Compound & Space group & System & Method & Result & expt. \\
\hline
V5S8 & C2/m & - & DFT (r2SCAN) & bulk modulus 71 GPa & - \\
Li2VSiO5 & P4/nmm & - & r²SCAN+U & ΔHf -2.72 eV/atom & - \\
HgSn2As2 & P-3m1 & - & r²SCAN+rVV10 & volume per atom 29.4 Å3/atom & - \\
V2W5Si8 & Cmme & spin-paired calculation & DFT (r2SCAN) & ΔHf -0.13 eV/atom & - \\
MoO2 & Pnma & no spin & DFT (r2SCAN) & D_calc 6.28 g cm⁻³; E_coh 5.77 eV/atom; density of states at the Fermi level 0.022 per eV per atom & MoO2 (P21/c): density = 6.47 g/cm³ (given as specific gravity), cohesive energy = 6.03 eV per atom (heats of formation) \\
Na12Co4O(CO3)8Cl3 & P-1 & - & r²SCAN+U & D_calc 2.75 g cm⁻³; formation energy ΔEcp relative to the most competing phases 42 meV/atom & - \\
ErFe4P2 & P42/mnm & - & DFT (r2SCAN) & volume per atom 13.6 Å3/atom & - \\
BiNbSbSe6 & P-1 & - & DFT (r2SCAN) & D_calc 6.04 g cm⁻³; formation energy ΔEcp relative to the most competing phases 33 meV/atom; E_coh 3.45 eV/atom & - \\
Ga2SnTe(110) & I-42d & - & r²SCAN+rVV10 & IP 4.64 eV & - \\
BaSn2O5 & R-3m & - & DFT (r2SCAN) & volume per atom 13.6 Å3/atom & - \\
Cu7MnFe10O24 & C2/m & - & DFT (r2SCAN) & bulk modulus 176 GPa & - \\
Zr2SnS6 & C2/m & - & r²SCAN+rVV10 & D_calc 3.94 g cm⁻³; formation energy ΔEcp relative to the most competing phases 38 meV/atom; E_coh 5.10 eV/atom & - \\